First-principles data

DFT (r2SCAN) predicts that ordered Ge0.125Si0.875O2 (P3_121) (remark: without LO-TO splitting) has a highest-frequency Γ mode without LO–TO splitting of 1201 1/cm.

DFT (r2SCAN) predicts that Na5PaS5 (C2/m) (remark: without LO-TO splitting) has a highest-frequency Γ mode without LO–TO splitting of 338 1/cm.

DFT (r2SCAN) predicts that BaB4Se7 (Pmn2_1) (remark: without LO-TO splitting) has a highest-frequency Γ mode without LO–TO splitting of 672 1/cm.

DFT (r2SCAN) predicts that μ-Mo6Co7 (remark: without LO-TO splitting) has a highest-frequency Γ mode without LO–TO splitting of 341 1/cm.

r2SCAN+rVV10 predicts that HgInPSe (R3m) (remark: without LO-TO splitting) has a highest-frequency Γ mode without LO–TO splitting of 307 1/cm.

r2SCAN+U predicts that HoCrTeO6 (P-31c) (remark: without LO-TO splitting) has a highest-frequency Γ mode without LO–TO splitting of 747 1/cm.

DFT (r2SCAN) predicts that TlH5P2O8 (C2/c) (remark: has imaginary modes; without LO-TO splitting) has a highest-frequency Γ mode without LO–TO splitting of 3092 1/cm.

r2SCAN+rVV10 predicts that PtGeO4 (C2/m) (remark: without LO-TO splitting) has a highest-frequency Γ mode without LO–TO splitting of 635 1/cm.

DFT (r2SCAN) gives Sc3P (Pnma) (remark: without LO-TO splitting) a highest-frequency Γ mode without LO–TO splitting of 332 1/cm.

r2SCAN+rVV10 gives YPaSe4 (C2/m) (remark: without LO-TO splitting) a highest-frequency Γ mode without LO–TO splitting of 219 1/cm.

DFT (r2SCAN) predicts that orthorhombic Tb2TiO5 (remark: without LO-TO splitting) has a highest-frequency Γ mode without LO–TO splitting of 860 1/cm.

r2SCAN+rVV10 predicts that AgMg2InSe4 (I-42m) (remark: without LO-TO splitting) has a highest-frequency Γ mode without LO–TO splitting of 285 1/cm.

r2SCAN+rVV10 predicts that CaSn2S5 (Pmmn) (remark: without LO-TO splitting) has a highest-frequency Γ mode without LO–TO splitting of 407 1/cm.

DFT (r2SCAN) predicts that MgS2O7 (P-1) (remark: without LO-TO splitting) has a highest-frequency Γ mode without LO–TO splitting of 1375 1/cm.

DFT (r2SCAN) predicts that LiPdIn2 (Fm-3m) (remark: without LO-TO splitting) has a highest-frequency Γ mode without LO–TO splitting of 309 1/cm.

DFT (r2SCAN) predicts that VPd2 (Immm) (remark: without LO-TO splitting) has a highest-frequency Γ mode without LO–TO splitting of 223 1/cm.